Calculated properties

Formula & Symmetry & Functional & Mean distance from the Ni site to its 8 nearest neighbours [Å] \\
\hline
Au3NiSn4 & P2/m & GGA-PBE & 2.711 \\